First-principles data

[r2SCAN] yttrium rhodium arsenide YRh2As2 (space group #129), (100) surface, 6.2 Å thin film: average DOS within approximately ±0.2 eV of the Fermi level = 0.728 states/eV per atom